Within SevenNet-l3i5 (machine-learned potential), CuAu-ordered CuGaSe2 is found to have a lowest zone-centre optic mode frequency (negative when imaginary) of 66.63 cm⁻¹.
Within HSE06+D3, CdI2-type NiO2 (remark: doubtful: two programs disagree under rVV10) is found to have a lattice parameter c of 4.586 Å.
Within HSE06, A15 V3Au (+1.2% (001) biaxial strain) is found to have a theoretical electronic band gap of 0.00 eV. As measured, unstrained V3Au (A15, Pm-3n) has a band gap of 0 eV (a metal, no gap).
Within HSE06, tetragonal MgHgZn2Se4 (#115) is found to have a lowest zone-centre optic mode frequency (negative when imaginary) of 32.24 cm⁻¹.
Within rVV10, monoclinic MoO2I2 (#15) (P = 4 GPa) is found to have a near-Fermi-level density of states (DOS, window half-width ≈ 0.2 eV) of 0.193 states/eV per atom.
Within PET-OMat-S (machine-learned potential), orthorhombic Nb6Cu3Ag (#38) (-1.5% (010) biaxial strain) is found to have an elastic strain energy of 6.283 meV/atom and an average in-plane stress (tensile positive) of -4.175 GPa.
La2IBr5 (Cm) was studied in r2SCAN+D3(BJ), where its hole conductivity effective mass (directional harmonic mean) equals 0.840 mₑ, its maximum zone-centre phonon frequency ω_max of the modelled cell equals 165.4 cm⁻¹ and its mixing enthalpy with respect to Cmcm LaI3 and Cmcm LaBr3 equals 8.189 meV/atom.
Within PBEsol, orthorhombic ordered Sn0.6Si0.4 (#44) (ε_[010] = +1%, uniaxial) is found to have a V/N of 28.4 Å^3/atom.
orthorhombic Fe6AlGaGe4 (#71) was studied in HISS (remark: doubtful), where its V/N equals 15.6 Å^3/atom.
Within HSE06, orthorhombic CdHg4Se3Te2 (#44) (-0.8% (001) biaxial strain) is found to have a V/N of 31.5 Å^3/atom.
Within rVV10, triclinic ZrSn3Te5Se3 (#1) is found to have a mass density of 5.827 g/cm^3, a mean NN distance of 2.831 Å, an a-axis lattice constant of 5.937 Å, a b-axis lattice constant of 7.315 Å, a lattice parameter c of 8.722 Å and an average distance from Se to its 3 nearest neighbors of 2.832 Å.
Within MACE-MPA-0 (machine-learned potential), monoclinic BiNbO4 (#15) is found to have an enthalpy of formation of -2.24 eV atom⁻¹.